First-principles data

Crystal, Case, Method, Remark, Result
the aqueous cleavage of the Ge-N bond of GeF3-NH2 (a cluster model of the oxidised surface of a nitride of Ge) by OH⁻, "3 further explicit waters, etchant at 1 mol/L, associative path", LC-ωPBE-D3(BJ)/SMD//B3LYP-D4, this method missed its lab check; the change with temperature is unreliable, "log₁₀(k_TST/s⁻¹) per bond (80 °C, [etchant] = 1 M) 5.0"
"breaking of the Mo-O bond in a cluster model of MoO₃, MoO₂(OH)-OMoO₂OH, on reaction with HF in the aqueous phase", "no further explicit waters, etchant at 1 mol/L, a path on which the metal first binds the new group", r²SCAN-D4/SMD//B3LYP-D4, "this method missed its lab check; the change with temperature is unreliable; the metal has fewer neighbors than in many solids, so may react far more easily than its film; the metal may hold too few waters; ωB97M-V's barriers on metals are below measured ones; forms with a further bridge, which can be much lower, were left out", "log₁₀(k_TST/s⁻¹) per bond (80 °C, [etchant] = 1 M) 7.5"
the aqueous cleavage of the Si-O bond of Si(OH)3-OB(OH)3⁻ (a cluster model of borosilicate glass) by HF2⁻ with NH4⁺, "3 further explicit waters, etchant at 1 mol/L, its parts already together, associative path", LC-ωPBE-D3(BJ)/SMD//B3LYP-D4, this method missed its lab check; the change with temperature is unreliable, lg(k/s⁻¹) per bond from Eyring theory at 80 °C and c(preassociated etchant) = 1 mol/L 3.6
aqueous cleavage of the Si-Sb bond of SiF3-SbH2 (a cluster model of antimony-doped silicon) by HF, "with 3 extra explicit water molecules and 1 M etchant, via an associative route", ωB97M-V/C-PCM//B3LYP-D4, this method missed its lab check; the change with temperature is unreliable, "log₁₀(k_TST/s⁻¹) per bond (80 °C, [etchant] = 1 M) 1.3"
the aqueous cleavage of the Si-O bond of Si(OH)3-OSi(OSiH3)3 (a cluster model of SiO2) by water, "3 further explicit waters, in pure water, associative path", r²SCAN-D4/SMD//B3LYP-D4, this method missed its lab check; the change with temperature is unreliable, "log₁₀(k_TST/s⁻¹) per bond (pure H₂O, 80 °C) 0.7; log₁₀(k_TST/s⁻¹) per bond (pure H₂O, 160 °C) 1.2"
the aqueous cleavage of the Sn-N bond of Sn(OH)3-NHSn(OH)3 (a cluster model of the oxidised surface of a nitride of Sn) by HF with H3O⁺, "3 further explicit waters, etchant at 1 mol/L, its parts already together, a path on which the metal first binds the new group", PBE0-D3(BJ)/SMD//B3LYP-D4, "this method missed its lab check; the metal has fewer neighbors than in many solids, so may react far more easily than its film; the metal may hold too few waters; ωB97M-V's barriers on metals are below measured ones; forms with a further bridge, which can be much lower, were left out", lg(k/s⁻¹) per bond from Eyring theory at 25 °C and c(preassociated etchant) = 1 mol/L -0.9
the aqueous cleavage of the Si-O bond of Si(OH)2F-OSiH3 (a cluster model of SiO2) by water, "1 further explicit water, in pure water, associative path", LC-ωPBE-D3(BJ)/SMD//B3LYP-D4, this method missed its lab check; the change with temperature is unreliable, "log₁₀(k_TST/s⁻¹) per bond (pure H₂O, 80 °C) -0.4; log₁₀(k_TST/s⁻¹) per bond (pure H₂O, 160 °C) 0.4"
H₃O⁺-assisted hydrolysis of In(OH)₂(H₂O)–PH₂ (a cluster mimicking InP) at the In–P bond in water, "hydrolysis reaction, 2 additional explicit waters, etchant concentration 1 mol/L", DLPNO-CCSD(T)/CBS//B3LYP-D4 plus ωB97M-V/SMD solvation, "this method missed its lab check; the change with temperature is unreliable; the metal has fewer neighbors than in many solids, so may react far more easily than its film; the metal may hold too few waters; ωB97M-V's barriers on metals are below measured ones", "log₁₀(k_TST/s⁻¹) per bond (80 °C, [etchant] = 1 M) -0.5; log₁₀(k_TST/s⁻¹) per bond (160 °C, [etchant] = 1 M) 1.9"
the aqueous cleavage of the Si-O bond of SiF3-OSiH3 (a cluster model of SiO2) by OH⁻, "2 further explicit waters, etchant at 1 mol/L, associative path", LC-ωPBE-D3(BJ)/SMD//B3LYP-D4, this method missed its lab check; the change with temperature is unreliable, "log₁₀(k_TST/s⁻¹) per bond (80 °C, [etchant] = 1 M) 2.6"
the aqueous cleavage of the Ge-H bond of GeH(SiH3)2-H (a cluster model of SiGe) by NH2O⁻, "3 further explicit waters, etchant at 1 mol/L, direct path with no adduct", PBE0-D3(BJ)/SMD//B3LYP-D4, this method missed its lab check; the change with temperature is unreliable; ωB97M-V's barriers for Ge and SiGe are far above those from measured etch rates, "log₁₀(k_TST/s⁻¹) per bond (80 °C, [etchant] = 1 M) -6.8"
scission of the Si-N bond of Si(NH₂)₂(OH)-NHSiH₃ (a Si3N4 model cluster) by HF₂⁻ in aqueous solution, "with 2 extra explicit water molecules and 1 M etchant, via an associative route", PBE0-D3(BJ)/SMD//B3LYP-D4, "this method missed its lab check; the change with temperature is unreliable; probably overstates the barrier, as another protonated group would leave first; ωB97M-V's Si-N barriers are far below those from measured etch rates", "log₁₀(k_TST/s⁻¹) per bond (80 °C, [etchant] = 1 M) 1.8"
the aqueous cleavage of the Si-C bond of Si(OSiH3)2(OH)-CH3 (a cluster model of a low-k organosilicate) by HF with H3O⁺, "3 further explicit waters, etchant at 1 mol/L, its parts already together, associative path", PBE0-D3(BJ)/SMD//B3LYP-D4, this method missed its lab check; the change with temperature is unreliable, lg(k/s⁻¹) per bond from Eyring theory at 80 °C and c(preassociated etchant) = 1 mol/L -13.2
aqueous oxidation of the Si-Sb bond of SiH2(OH)-SbH2 (a cluster model of antimony-doped silicon) by HO2⁻, "stepwise oxidation mechanism, 3 additional explicit waters, etchant concentration 1 mol/L", DLPNO-CCSD(T)/CBS//B3LYP-D4 plus ωB97M-V/SMD solvation, this method missed its lab check; the change with temperature is unreliable, "log₁₀(k_TST/s⁻¹) per bond (80 °C, [etchant] = 1 M) 6.4"
the aqueous cleavage of the Si-O bond of Si(OH)3-OSi(OH)2F (a cluster model of SiO2) by H3PO4, "3 further explicit waters, etchant at 1 mol/L, associative path", r²SCAN-D4/SMD//B3LYP-D4, this method missed its lab check; the change with temperature is unreliable, "log₁₀(k_TST/s⁻¹) per bond (80 °C, [etchant] = 1 M) 2.1; log₁₀(k_TST/s⁻¹) per bond (160 °C, [etchant] = 1 M) 1.8"
aqueous Mo-O scission with HF₂⁻ as the etching species (MoO₂(OH)-OMoO₂OH cluster for MoO₃), "2 additional explicit water molecules, 1 M etchant, pathway in which the metal first binds the incoming group", ωB97M-V/C-PCM//B3LYP-D4, "this method missed its lab check; the change with temperature is unreliable; the metal has fewer neighbors than in many solids, so may react far more easily than its film; the metal may hold too few waters; ωB97M-V's barriers on metals are below measured ones; forms with a further bridge, which can be much lower, were left out", "log₁₀(k_TST/s⁻¹) per bond (80 °C, [etchant] = 1 M) 5.7"
"aqueous cleavage of the Ge-Si bond of Ge(OH)2-Si on an edge of a ten-atom cage cut from silicon and capped with H, as on a (100) face, with Si elsewhere (a cluster model of SiGe) by HF2⁻", "with 3 extra explicit water molecules and 1 M etchant, via an associative route", LC-ωPBE-D3(BJ)/SMD//B3LYP-D4, this method missed its lab check; the change with temperature is unreliable; ωB97M-V's barriers for Ge and SiGe are far above those from measured etch rates, "log₁₀(k_TST/s⁻¹) per bond (80 °C, [etchant] = 1 M) -9.1"
Si-Si bond scission by HF(aq) in Si(OH)₃-Si(SiH₃)₂GeH₃ (a molecular model of SiGe), "with 3 extra explicit water molecules and 1 M etchant, via an associative route", PBE0-D3(BJ)/SMD//B3LYP-D4, this method missed its lab check; the change with temperature is unreliable, "log₁₀(k_TST/s⁻¹) per bond (80 °C, [etchant] = 1 M) 3.8"
"aqueous Si–N bond cleavage by H2O, assisted by H₃PO₄, in the hydrogen-rich nitride or polysilazane cluster model SiH(NH₂)₂-NHSiH₃", "with 3 extra explicit water molecules and 1 M etchant, via an associative route", r²SCAN-D4/SMD//B3LYP-D4, "this method missed its lab check; the change with temperature is unreliable; probably overstates the barrier, as another protonated group would leave first; another of the molecules may react from a side branch more easily; ωB97M-V's Si-N barriers are far below those from measured etch rates", "log₁₀(k_TST/s⁻¹) per bond (80 °C, [etchant] = 1 M) 6.5; log₁₀(k_TST/s⁻¹) per bond (160 °C, [etchant] = 1 M) 7.4"
"aqueous H₂O₂ etch step on an oxidized Ti nitride surface (cluster TiF₃-NH₂, Ti-N bond broken, O-O bond kept)", "3 additional explicit water molecules, 1 M etchant, pathway in which the metal first binds the incoming group", LC-ωPBE-D3(BJ)/SMD//B3LYP-D4, "this method missed its lab check; the change with temperature is unreliable; the metal has fewer neighbors than in many solids, so may react far more easily than its film; the metal may hold too few waters; ωB97M-V's barriers on metals are below measured ones", "log₁₀(k_TST/s⁻¹) per bond (80 °C, [etchant] = 1 M) 6.3"
neutral Si–N hydrolysis of Si(OH)₃-NHSiH₃ (Si3N4 cluster model) in water, "no additional explicit H2O molecules, 1 mol/L etchant, direct route without an adduct", ωB97M-V/C-PCM//B3LYP-D4, this method missed its lab check; the change with temperature is unreliable; ωB97M-V's Si-N barriers are far below those from measured etch rates, "log₁₀(k_TST/s⁻¹) per bond (pure H₂O, 80 °C) -8.5; log₁₀(k_TST/s⁻¹) per bond (pure H₂O, 160 °C) -5.3"
aqueous Si-Si bond oxidation reaction Si(OH)₃-SiH₂OH + H₂O₂ (cluster model of silicon), "stepwise oxidation mechanism, 3 additional explicit waters, etchant concentration 1 mol/L", LC-ωPBE-D3(BJ)/SMD//B3LYP-D4, this method missed its lab check; the change with temperature is unreliable, "log₁₀(k_TST/s⁻¹) per bond (80 °C, [etchant] = 1 M) -6.6"
aqueous-phase oxidation of In(OH)₂(H₂O)-AsH₂ (a model cluster for InAs) with H₂O₂ at the In-As bond, "stepwise oxidation mechanism, 2 additional explicit waters, etchant concentration 1 mol/L", r²SCAN-D4/SMD//B3LYP-D4, "this method missed its lab check; the change with temperature is unreliable; the metal has fewer neighbors than in many solids, so may react far more easily than its film; the metal may hold too few waters; ωB97M-V's barriers on metals are below measured ones", "log₁₀(k_TST/s⁻¹) per bond (80 °C, [etchant] = 1 M) 2.1"
aqueous Si-Br hydrolysis on post-halogen-etch Si (Si(SiH₃)₃-Br cluster) with H₃O⁺ as the acid, "with 6 extra explicit water molecules and 1 M etchant, via an associative route", LC-ωPBE-D3(BJ)/SMD//B3LYP-D4, "this method missed its lab check; the change with temperature is unreliable; probably too high, as the hydronium must stay beside the bond", "log₁₀(k_TST/s⁻¹) per bond (80 °C, [etchant] = 1 M) 5.3; log₁₀(k_TST/s⁻¹) per bond (160 °C, [etchant] = 1 M) 4.7"
the aqueous cleavage of the Hf-O bond of Hf(OH)3-OZr(OH)3 (a cluster model of doped or mixed HfO2) by water, "3 further explicit waters, in pure water, hydrolysis", ωB97M-V/C-PCM//B3LYP-D4, "this method missed its lab check; the change with temperature is unreliable; the metal has fewer neighbors than in many solids, so may react far more easily than its film; the metal may hold too few waters; ωB97M-V's barriers on metals are below measured ones; forms with a further bridge, which can be much lower, were left out", "log₁₀(k_TST/s⁻¹) per bond (pure H₂O, 80 °C) 4.1; log₁₀(k_TST/s⁻¹) per bond (pure H₂O, 160 °C) 5.6"
the aqueous cleavage of the Ge-Ge bond of Ge(GeH3)(OH)F-GeH3 (a cluster model of germanium) by HF, "3 further explicit waters, etchant at 1 mol/L, associative path", LC-ωPBE-D3(BJ)/SMD//B3LYP-D4, this method missed its lab check; the change with temperature is unreliable; ωB97M-V's barriers for Ge and SiGe are far above those from measured etch rates, "log₁₀(k_TST/s⁻¹) per bond (80 °C, [etchant] = 1 M) -12.0"
hydrolysis of the Ti–O bond in the TiO₂ cluster model Ti(OH)₃-OTi(OH)₃ by H2O in aqueous solution, "hydrolysis, 1 extra explicit water, pure water", LC-ωPBE-D3(BJ)/SMD//B3LYP-D4, "this method missed its lab check; the change with temperature is unreliable; the metal has fewer neighbors than in many solids, so may react far more easily than its film; the metal may hold too few waters; ωB97M-V's barriers on metals are below measured ones; forms with a further bridge, which can be much lower, were left out", "log₁₀(k_TST/s⁻¹) per bond (pure H₂O, 80 °C) 4.3; log₁₀(k_TST/s⁻¹) per bond (pure H₂O, 160 °C) 4.4"
F⁻ attack on an Y(OH)F(H₂O)-OY(OH)₂(H₂O) cluster representing Y₂O₃ with Y–O bond rupture in aqueous medium, "3 additional explicit water molecules, 1 M etchant, pathway in which the metal first binds the incoming group", r²SCAN-D4/SMD//B3LYP-D4, "this method missed its lab check; the change with temperature is unreliable; rough, as its top isn't a saddle; the metal has fewer neighbors than in many solids, so may react far more easily than its film; the metal may hold too few waters; ωB97M-V's barriers on metals are below measured ones; forms with a further bridge, which can be much lower, were left out", "log₁₀(k_TST/s⁻¹) per bond (80 °C, [etchant] = 1 M) 8.3"
HOCl-mediated oxidation of the silicon model compound SiH(SiH₃)₂–H at the Si–H bond in aqueous solution, "microsolvated by 3 additional waters, 1 mol/L etchant, concerted oxidation", PBE0-D3(BJ)/SMD//B3LYP-D4, "this method missed its lab check; only the oxidant's O transfer was searched, and its Cl transfer may be much faster", "log₁₀(k_TST/s⁻¹) per bond (25 °C, [etchant] = 1 M) -6.6"
aqueous Si-O scission with HF₂⁻ as the etching species (Si(OSiH₃)(OH)₂-OSiH₃ cluster for SiO₂), "without additional explicit water molecules, etchant 1 mol L⁻¹, associative route", ωB97M-V/C-PCM//B3LYP-D4, this method missed its lab check; the change with temperature is unreliable; with so few waters the barrier may be far off, "log₁₀(k_TST/s⁻¹) per bond (80 °C, [etchant] = 1 M) 6.7"
"SiF₃–CH₃ + F⁻(aq) (Si–C cleavage, low-k OSG cluster model)", "without additional explicit water molecules, etchant 1 mol L⁻¹, associative route", ωB97M-V/SMD//B3LYP-D4, "this method missed its lab check; rough, as its top isn't a saddle; B3LYP-D4 and ωB97M-V disagree, so the saddle may be misplaced; with so few waters the barrier may be far off", "log₁₀(k_TST/s⁻¹) per bond (25 °C, [etchant] = 1 M) -29.8; decimal logarithm of the second-order Eyring rate coefficient per bond in dm³ mol⁻¹ s⁻¹ at 25 °C and infinite dilution -15.1"
"bond-breaking attack by aqueous HF, with H₃PO₄ present, on the Si–O bond of the low-k SiOCH model cluster Si(CH₃)₂(OH)–OSiH₃", "3 additional explicit water molecules, 1 M preassociated etchant, associative pathway", PBE0-D3(BJ)/SMD//B3LYP-D4, this method missed its lab check; the change with temperature is unreliable, lg(k/s⁻¹) per bond from Eyring theory at 80 °C and c(preassociated etchant) = 1 mol/L 0.6; lg(k/s⁻¹) per bond from Eyring theory at 160 °C and c(preassociated etchant) = 1 mol/L 1.0
the aqueous oxidation of the Si-H bond of Si(SiH3)2F-H (a cluster model of silicon) by H2O2 with HCl, "3 further explicit waters, etchant at 1 mol/L, its parts already together, multistep oxidation", DLPNO-CCSD(T)/CBS//B3LYP-D4 plus ωB97M-V/SMD solvation, this method missed its lab check; the change with temperature is unreliable, lg(k/s⁻¹) per bond from Eyring theory at 80 °C and c(preassociated etchant) = 1 mol/L -5.6